GAM gives Pt$_3$Si (C2/m, #12) a near-Fermi-level density of states (DOS, window half-width ≈ 0.4 eV) of 0.342 states/eV per atom.

HSE predicts that the ZnMg$_2$S$_2$Se (110) surface (Cmc2$_1$, #36) (12.0 Å film) has a ⟨d$_{NN}$⟩ of 2.372 Å, an extent of the slab's atomic coordinates along the surface normal of 10.47 Å and a minimum atomic pair distance r$_{min}$ of 2.255 Å.